Rb2NbBr6 in Fm-3m by AM05 => bulk modulus 10 GPa
AgNaZnSiTe4 in I-4 by HSE06 => atomic volume 31.7 Å3/atom
Fr2ZrH6 in P-3m1 by PET-MAD-S 1.6+D3(BJ) (machine-learned potential) => formation enthalpy -0.10 eV per atom
SrNbF6 in Fm-3m, -2.4% uniaxial strain along [110] by r²SCAN => 589 nm reflectivity 2.758 %, refractive index at 589 nm 1.398, Im(ñ) at 589 nm 0.003, refractive index at 193 nm 1.727, Im(ñ) at 193 nm 0.005